Within DFT-LDA, a neutral Ca self-interstitial in Ca<sub>2</sub>Mg<sub>5</sub>Y in I4/mmm, no. 139 (32-atom supercell) is found to have a density of electronic states g(E) within roughly 0.4 eV on either side of the Fermi level of 0.655 states/eV per atom. The (010) face of MoV<sub>3</sub>W<sub>3</sub> in P-1, no. 2 (d<sub>slab</sub> = 12.6 Å) was studied in HSE, where its density of electronic states g(E) within roughly 0.2 eV on either side of the Fermi level equals 0.585 states/eV per atom.